Within r²SCAN+rVV10, a surface Si atom (bonded to 4 O, and to N of the adsorbate; 1.4 Å below the adsorbate-free surface's top heavy atom) beside intact adsorbed Zr(NMe2)4 on non-crystalline SiO₂ carrying 4.1 OH per nm² of surface (surface coverage 0.69 nm⁻²) (remark: one small patch, and a learned potential made the glass; the surface is metastable, as it has a lower form; at best metastable, as a reacted form is lower) is found to have a min. Si-O bond distance of 1.65 Å, a maximum Si–O bond length of 1.84 Å and a surface–adsorbate Si–N bond length of 1.93 Å.